First-principles data

We ran r2SCAN on Sr5Rh14B10 (space group Fmmm) and found that its resistivity times mean free path along worst axis is 49.9 ×10⁻¹⁶ Ω m².
When rhombohedral ScZrMnCo3 (space group No. 160) is calculated with r2SCAN, the resistivity times mean free path along worst axis is 15.2 ×10⁻¹⁶ Ω m² and the spin polarisation of current is 24 %.
We ran r2SCAN on trigonal Mg3Ni4Sn2 (space group No. 164) and found that its resistivity times mean free path along worst axis is 21.0 ×10⁻¹⁶ Ω m².
We ran r2SCAN on tetragonal CuAuZn (space group No. 107) and found that its resistivity times mean free path along worst axis is 8.01 ×10⁻¹⁶ Ω m².